Computed values

With HSE06 on r²SCAN geometries, we obtain for the nearest metal to an H on metal at an O vacancy holding two H (charge +2) in amorphous InGaZnO4 of low density (5.53 g/cm³) (remark: such values missed their lab check; a learned potential made the glass; some sites include a lasting rearrangement of the glass) a gallium-71 quadrupolar coupling magnitude C_Q averaged across 4 sites where the atom is gallium of 12.8 MHz, a minimum magnitude of C_Q(⁷¹Ga) over 4 such Ga sites of 7.9 MHz, a ⁷¹Ga QCC magnitude (C_Q), max. of 4 sites where the metal is Ga of 16.2 MHz and a 1σ scatter in the magnitude of C_Q(⁷¹Ga) over 4 sites occupied by Ga of 3.5 MHz.